Simulation summary

Calculations on yttrium-site tantalum (15-fold site) in Y2Co12P7 (P-6) (1 out of 4) with DFT (r2SCAN) yield a substitution energy of 1.79 eV.
With DFT-PBEsol, we obtain for vanadium-site tungsten in Ti2V2GeSi (P4mm) (1 out of 8) a substitution energy of 0.49 eV.
Calculations on copper-site cobalt in MgHfCu4 (F-43m) (1 out of 16) with DFT (r2SCAN) yield a substitution energy of 0.37 eV.
With DFT (r2SCAN), we obtain for tantalum-site tungsten in TaNb2Ru5 (Pbam) (1 out of 4) a substitution energy of 0.99 eV.
Calculations on bismuth-site antimony in In4BiTe2 (I41/amd) (1 out of 4) with DFT (r2SCAN) yield a substitution energy of -0.07 eV.
With r2SCAN+D3(BJ)-ATM, we obtain for sulfur-site germanium (site 4 of 5) in zinc monosulfide (Cm) (1 out of 20) (remark: doubtful) a substitution energy of 4.50 eV.
Calculations on gallium-site tellurium (site 1 of 2) in hexagonal digallium trisulfide (1 out of 12) with PET-OMat-S (machine-learned potential) yield a substitution energy of 2.77 eV.
Calculations on indium-site mercury (site 2 of 3) in Cu4In3Sn (Pmm2) (1 out of 12) with AM05 (remark: doubtful: it includes the strain energy of another functional's geometry) yield a substitution energy of -0.02 eV.
Calculations on Si substituting for Ga (site 2 of 3) in Ba2PtPd3Ga4 (C222) (1 in 12) with DFT (r2SCAN) yield a substitution energy of 0.21 eV.
With DFT (r2SCAN), we obtain for boron-site zinc (next to 1 C) in B6C (R-3m) (1 out of 48) a substitution energy of 3.79 eV.
Calculations on Li substituting for Cu in SrCu2O3 (Cmmm) (1 in 12) with r2SCAN+SOC (remark: doubtful: it includes the strain energy of another functional's geometry) yield a substitution energy of -2.05 eV.
Calculations on sulfur-site tellurium (next to 1 Cd and 3 Hg) in MgCdHg6S8 (P-42m) (1 out of 16) with SG4 (remark: doubtful: it includes the strain energy of another functional's geometry) yield a substitution energy of 0.36 eV.
With rev-vdW-DF2, we obtain for yttrium-site tantalum in yttrium tetraboride (P4/mbm) (1 out of 8) (remark: doubtful: it includes the strain energy of another functional's geometry) a substitution energy of 3.79 eV.
Calculations on W substituting for Au in B11 TiAu (P4/nmm) (1 in 16) with optB88-vdW (remark: doubtful: it includes the strain energy of another functional's geometry) yield a substitution energy of 2.26 eV.
With PET-OMat-S (machine-learned potential), we obtain for titanium-site tungsten in A15 Ti3Ir (Pm-3n) (1 out of 24) a substitution energy of 0.33 eV.
Calculations on platinum-site nickel in ZrPtSi (P63mc) (1 out of 12) with PET-OMat-S (machine-learned potential) yield a substitution energy of 0.64 eV.
With r2SCAN+D3(BJ), we obtain for carbon-site nitrogen in YAlCO (R-3m) (1 out of 8) (remark: doubtful) a substitution energy of -1.86 eV.
With PET-OMat-S (machine-learned potential), we obtain for scandium-site manganese in LaScAl2 (Fm-3m) (1 out of 8) a substitution energy of 1.44 eV.
With vdW-DF3-opt1, we obtain for hafnium-site titanium (next to 4 Se and 2 Te) in Hf3ZrSe5Te3 (P1) (1 out of 6) a substitution energy of 0.61 eV.
Calculations on oxygen-site silicon (5-fold site) in orthorhombic dicadmium stannate (1 out of 16) with hybrid DFT (HSE06) (remark: doubtful: it includes the strain energy of another functional's geometry) yield a substitution energy of 7.11 eV.
With hybrid DFT (HSE06), we obtain for boron-site carbon in LaRu2In2B (P4/mmm) (1 out of 4) (remark: doubtful: it includes the strain energy of another functional's geometry) a substitution energy of 1.10 eV.
Calculations on P substituting for Se (3-fold site) in In3Se4 (R-3m) (1 in 16) with rVV10 yield a substitution energy of 1.19 eV.
With PET-MAD-S 1.6 (machine-learned potential), we obtain for Zn substituting for Cu (6-fold site) in Ni4Cu3In3 (P-3m1) (1 in 9) a substitution energy of -0.73 eV.
With rMS-RPBEl, we obtain for Ga substituting for N in CuBC4N4 (P-43m) (1 in 16) (remark: doubtful: it includes the strain energy of another functional's geometry) a substitution energy of 3.83 eV.
With DFT-PBEsol, we obtain for germanium-site phosphorus (site 1 of 6) in Ge3Si (R3m) (1 out of 24) a substitution energy of 0.42 eV.
Calculations on nitrogen-site silicon (site 2 of 2) in orthorhombic magnesium germanium nitride (1 out of 16) with MACE-MPA-0 (machine-learned potential) yield a substitution energy of 3.93 eV.
Calculations on cadmium-site zinc in MgCdSi2P4 (I-4) (1 out of 4) with PET-OMat-S (machine-learned potential) yield a substitution energy of -0.23 eV.
With hybrid DFT (HSE06), we obtain for palladium-site cadmium (site 1 of 3) in Mg2Pd8Zn (P4/mmm) (1 out of 32) a substitution energy of -0.87 eV.
Calculations on antimony-site bismuth in Pd5Cu2Sb (Fmmm) (1 out of 4) with PET-OMAD-S (machine-learned potential) yield a substitution energy of 0.82 eV.
Calculations on indium-site aluminum in phi-AgIn2 (1 out of 16) with DFT (r2SCAN) yield a substitution energy of 0.42 eV.
With hybrid DFT (HSE06), we obtain for bismuth-site indium in Ni5GaBi (P4/mmm) (1 out of 4) a substitution energy of 0.17 eV.
Calculations on gold-site mercury in Sr2AuGa4Ge3 (P-4m2) (1 out of 4) with PBEsol+D3(BJ) (remark: doubtful: it includes the strain energy of another functional's geometry) yield a substitution energy of 0.49 eV.